First-principles data

Compound	Symmetry	Theory	Energy of formation [eV per atom]	observed
intermetallic Sr$_2$ZnTl	Fm$\bar{3}$m, no. 225	r2SCAN	-0.34	-
α-FeSO$_4$	-	PBE	-1.20	formation enthalpy = -928.85 kJ/mol (298 K)
bismuth hafnium tantalum oxide BiHfTaO$_6$	Pna2$_1$, no. 33	PBEsol	-2.69	-
strontium palladium nitride Sr$_2$PdN$_2$	Cmc2$_1$, no. 36	HSEsol	-0.41	-
cadmium sulfate	Cmcm	HSE06	-1.45	CdSO4 (Pmn21): formation enthalpy = -926.17 kJ/mol (298 K)
CsSiBO4	P63mc	PBE	-2.40	-
NH$_4$SiBr$_3$	R3c, no. 161	r2SCAN+D4	-0.53	-
Ra3(O2)F4	P21/c	r2SCAN+rVV10	-3.39	-